Computed values

At the harmonic transition-state theory on rev-vdW-DF2 level, WOCl4* dissociation to WCl4* + O* over Si-precovered, Si-terminated tetragonal WSi2(112) (14.5 adatoms/nm²) (1.24 nm² cell) (remark: this method missed its lab check on clean surfaces' barriers; the surface itself rearranges; an adsorbed state may be short-lived; the layer rearranges into a lower form than its reference; the barrier may be too high, as the path starts above the reactants' lowest state; the saddle has no imaginary mode on a rigid slab; the search may have missed a lower arrangement of the layer; further bonds break past the saddle) shows a log10 of the backward rate constant in s⁻¹ (300 °C, per site at unit coverages) of -2.0.
At the r2SCAN-D4//ωB97X-D3(BJ) level, an intermediate of the gas-phase oxidative addition Ru(acac)2(CO) + HI → RuH(acac)2I(CO) (singlet, with both the old and the new bonds; acac: acetylacetonate) (remark: not checked against measurements) shows an enthalpy at 298 K relative to the separated reactants of -59.0 kJ/mol.
According to r2SCAN+rVV10, a free-standing (001) film of 10 cation layers cut from rutile (P42/mnm) TiO2 (2×2 cell, with 4 HF taken up on each face per 84 Å² cell) (remark: not checked against measurements) has a mean cation Bader charge in cation layer 1 (counted from the surface, mean of both faces) of 2.33 e, a mean cation Bader charge in cation layer 2 (counted from the surface, mean of both faces) of 2.35 e, a mean cation Bader charge in cation layer 3 (counted from the surface, mean of both faces) of 2.35 e, a mean cation Bader charge in cation layer 4 (counted from the surface, mean of both faces) of 2.36 e and a mean cation Bader charge in cation layer 5 (counted from the surface, mean of both faces) of 2.36 e.
According to HSE06 on r2SCAN geometries, a Ga atom (bonded to 4 O; 3.57 Å from the defect) at an O vacancy (charge +2; the missing O was bonded to 2 Ga and 1 Zn; nearest metals Zn at 2.6 Å, Zn at 3.0 Å, Ga at 3.1 Å, Ga at 3.2 Å and Ga at 3.6 Å) in amorphous Ga-Zn oxide (Ga:Zn = 2:1) (remark: such values missed their lab check; a learned potential made the glass) has a quadrupole coupling C_Q of ⁷¹Ga of -7.9 MHz.
At the DLPNO-CCSD(T)/CBS//B3LYP-D4 plus ωB97M-V/SMD solvation level, the reaction in which H2O2 oxidizes the Si-Si bond of the silicon model cluster Si(SiH3)(OH)2-SiH3 in water (2 further explicit waters, etchant at 1 mol/L, multistep oxidation) (remark: this method missed its lab check) shows a Gibbs energy of the reactant complex relative to the separated reactants (25 °C) of 18.3 kJ/mol, a Gibbs energy of the first intermediate relative to the separated reactants (adduct, 25 °C) of 90.6 kJ/mol, a Gibbs energy of the second intermediate relative to the separated reactants (adduct, 25 °C) of 44.1 kJ/mol, a Gibbs energy of the third transition state relative to the separated reactants (Si-O forms, Si-Si breaks, O-O breaks and H transfer, 25 °C) of 79.0 kJ/mol and a Gibbs energy of the product complex relative to the separated reactants (25 °C) of -540.2 kJ/mol.
According to r2SCAN-D4//ωB97X-D3(BJ), an intermediate of the gas-phase insertion TiBr4 + GeH2 → Ti(GeH2Br)Br3 (singlet, with both the old and the new bonds, off the path) (remark: not checked against measurements) has an enthalpy at 298 K relative to the separated reactants of -111.7 kJ/mol.
At the r2SCAN molecular dynamics level, the recoil ejection of HfCl from the surface of rearranged form of bare monoclinic HfO2(001), then modified (added HCl: 2.8 per nm²) (kick along the outward normal to the group HfCl as a whole, which has 5 Hf-O bonds to the surface and whose Hf lies 2.05 Å below the highest atom, 1.06 nm² cell at 0 K, one trajectory after a recoil of 17.85 eV) shows a gain in potential energy (at 122.8 fs) of 10.97 eV, a gain in potential energy (at 157.3 fs) of 11.47 eV, a gain in potential energy (at 196.3 fs) of 12.48 eV, a gain in potential energy (at 236.8 fs) of 13.13 eV and a gain in potential energy (at 282.94 fs) of 13.35 eV.
At the r2SCAN on HSE06 geometries level, F on O's site next to N on O's site in monoclinic ZrO2 in P21/c (charge +1, spin 1/2, on the O site with 3 Zr at a mean 2.09 Å and the O site with 3 Zr at a mean 2.09 Å, about C1 symmetry, nucleus: Zr with 5 O at 2.04 to 2.23 Å, 1 F at 2.20 Å and 1 N at 2.20 Å, 2.2 Å from the atom with the most spin) (remark: this charge is never the stable one; the isotropic part is numerically unsure by about 3 MHz; the isotropic part lacks core polarization; in a test radical the isotropic part was over 25% off the all-electron value) shows an isotropic ⁹¹Zr hyperfine coupling a of 11.7 MHz.
At the RPBE at r2SCAN's lattice level, the hydrogen–vacancy complex (H_i–V_Al) in zinc-blende AlAs (charge 0, C3v symmetry, local vibrational mode: the 2nd highest of 2, a bend or wag of H across its bond to As, 2-fold degenerate) (remark: the ground state's spin is unsure) shows a harmonic wavenumber (64-site cell, one k-point) of 516 cm-1.
According to RPBE ΔSCF on r2SCAN+rVV10 geometries, a B atom (in BCl2; bonded to 2 Cl, and to 3 Cu of the surface) of the adsorbed product of the step BCl3 → BCl2* + Cl* on bare Cu(111) (coverage 1.14 per nm²) (remark: not checked against measurements; the product may have lower forms) has a core-level B 1s binding-energy shift (relative to B bonded to 3 Cl in gaseous BCl3, after adding the adsorbate-free surface's work function) of -4.81 eV.
According to binary-encounter-Bethe (BEB) theory on G0W0 levels//ωB97X-D3(BJ), gaseous AlH2 (name: aluminium dihydride) (remark: not checked against measurements) has an electron energy at the peak of the ionization cross section of 48 eV.
According to r2SCAN+rVV10//rev-vdW-DF2, the elementary step HCHO* → HCO* + H* on the Ru(0001) surface precovered by 1.9 chd nm⁻² (1.59 nm² cell, chd: 1,3-cyclohexadiene) (remark: not checked against measurements; an adsorbed state may be short-lived) has a reaction energy (each species adsorbed separately) of -0.50 eV.
At the HSE06-D3//r2SCAN+rVV10 level, CO/a-Ta2O5 with 4.7 surface OH groups per nm² (coverage 0.79 per nm², intact) (remark: not checked against measurements; one small patch, and a learned potential made the glass; the surface is metastable, as it has a lower form) shows an adsorption energy (negative if bound) of -0.40 eV.
According to HSE06, a silver interstitial defect (Ag_i) in alpha-TeO2 in P41212 (remark: a lower state may be missing; this method missed its lab check) has a lowest stable charge of -1 e.
According to DD-PBE0 on HSE06 geometries, the nitrogen–nitrogen complex (NO–NO) in tetragonal GeO2 (charge +1, spin 1/2, about C1 symmetry, nucleus: Ge with 5 O at 1.86 to 1.94 Å and 1 N at 1.96 Å, 2.74 Å from the atom with the most spin) (remark: this charge is never the stable one; the isotropic part lacks core polarization) has an isotropic ⁷³Ge hyperfine coupling a of -22.8 MHz and an axial ⁷³Ge hyperfine coupling b (A∥ = a + 2b) of -1.36 MHz.
According to r2SCAN, lead on the zinc site (PbZn) in zinc-blende ZnS (in its lowest form at each charge) (remark: not checked against measurements) has an isotropic principal value of the elastic dipole (positive if it expands the crystal) (charge +1, Fermi level at the valence band top) of 11.2 eV.